When As replacing Ge (AsGe) (5-fold site) in Ba2MgAu4Ge3 (space group C222) (substituted fraction x = 1/9) is calculated with r2SCAN, the lattice parameter a is 6.517 Å, the unit-cell parameter b is 6.529 Å, the lattice constant c is 10.87 Å, the ⟨d⟩ from the doped site to its 5 NNs is 2.806 Å and the lattice volume change on a per-atom basis is 0.153 %.
When Fe4Pt2Pd3 (space group C2/m) is calculated with EAM (force field), the volume per atom is 13.2 Å^3/atom.